CoPt in R-3m by r²SCAN => absolute value of the spin moment μS at the Co site (SOC included) 2.09 μB, absolute value of the spin moment μS at the Pt site (SOC included) 0.26 μB, net spin moment with SOC 2.22 μB per formula unit
Ni6PdPt2 in P4_2/mnm by r²SCAN => absolute value of the spin moment μS at the Ni site (SOC included) 0.88 μB, absolute value of the spin moment μS at the Pd site (SOC included) 0.24 μB, absolute value of the spin moment μS at the Pt site (SOC included) 0.35 μB, net spin moment with SOC 5.71 μB per formula unit
Ba3InIr2O9 in P63/mmc by r²SCAN => absolute value of the spin moment μS at the Ir site (SOC included) 0.12 μB
Bi2CuO12Se4 in P2_1/c by r²SCAN => absolute value of the spin moment μS at the Cu site (SOC included) 0.67 μB
BiGd3O3 in C2/m by r²SCAN => absolute value of the spin moment μS at the Gd site (SOC included) 6.81 μB
MgNpO8Pb2 in Cmmm by r²SCAN => absolute value of the spin moment μS at the Np site (SOC included) 0.93 μB
Rb2S4UY in P2/m by r2SCAN+rVV10 => absolute value of the spin moment μS at the U site (SOC included) 2.37 μB, net spin moment with SOC 2.87 μB per formula unit
Fe9LaTa2 in R-3m by r²SCAN => absolute value of the spin moment μS at the La site (SOC included) 0.26 μB, absolute value of the spin moment μS at the Ta site (SOC included) 0.68 μB, net spin moment with SOC 18.76 μB per formula unit
CrRbTe2 in P-3m1 by r2SCAN+rVV10 => absolute value of the spin moment μS at the Cr site (SOC included) 3.24 μB
Pt3VZn2 in P4/mmm by r²SCAN => absolute value of the spin moment μS at the V site (SOC included) 1.58 μB
BaLaNiTe3 in Cmcm by r2SCAN+rVV10 => absolute value of the spin moment μS at the Ni site (SOC included) 0.85 μB
Gd3Ge2Mg3Pt in P-62m by r²SCAN => absolute value of the spin moment μS at the Gd site (SOC included) 7.10 μB